Calculated properties

When Zr3O3N2 (P-1) is calculated with r2SCAN meta-GGA, the ΔE_f is -2.87 eV/atom.

When Fe4GaTe (P-62m) is calculated with r2SCAN meta-GGA, the ΔE_f is 0.05 eV/atom.

We ran r2SCAN meta-GGA on LiCaB10 (Cmmm) and found that its ΔE_f is -0.27 eV/atom.

We ran r2SCAN meta-GGA on Ti2Mo2Tc2Al (R-3m) and found that its ΔE_f is -0.37 eV/atom.

When Cu2MgSiTe4 (I-42m) is calculated with r²SCAN+rVV10, the ΔE_f is -0.32 eV/atom.

When orthorhombic ZnSiN2 (Pna21) is calculated with r²SCAN+rVV10, the ΔE_f is -1.02 eV/atom.

When Cu2SbTe2 (R-3m) is calculated with r2SCAN meta-GGA, the ΔE_f is -0.08 eV/atom.

We ran optB86b-vdW on ZrSe3 (P21/m) and found that its ΔE_f is -1.10 eV/atom.

We ran r2SCAN meta-GGA on Ti2Ir2SnTe (I-42d) and found that its ΔE_f is -0.82 eV/atom.

We ran r²SCANh on ReSiP (P3m1) and found that its ΔE_f is -0.27 eV/atom.

When PrLuO3 (Pnma) is calculated with r²SCAN+rVV10, the ΔE_f is -3.78 eV/atom.

We ran vdW-DF-cx on WMoTe4 (Pmma) and found that its ΔE_f is -0.16 eV/atom.

We ran DFT (PBEsol) on Ti6C5O (P4/mmm) and found that its ΔE_f is -1.22 eV/atom.

We ran r2SCAN meta-GGA on LiCu5P2S8 (Pm) and found that its ΔE_f is -0.49 eV/atom.

We ran r2SCAN meta-GGA on Gd2V2O2Se3 (P63/mmc) and found that its ΔE_f is -2.32 eV/atom.

When LaHfSb (I4/mmm) is calculated with r2SCAN meta-GGA, the ΔE_f is -0.83 eV/atom.